Computed values

BaLaPd2Sb2 (space group P-3m1, #164), point defect P_Sb, 1 out of 8 by PBEsol (remark: doubtful) → density of states within about 0.4 eV of the Fermi energy 0.464 states/eV per atom
Co5FePd2 (space group P3m1, #156), (11-20)-oriented surface, t_film = 5.1 Å by r2SCAN → work function 4.6 eV